Calculated properties

At the DFT (r2SCAN) level, Ba2CrSbSO5 (I4mm) shows a largest spin moment on one atom of 2.633 μB.
According to optB88-vdW+U, VTe2 (P-6m2) has a largest spin moment on one atom of 1.890 μB.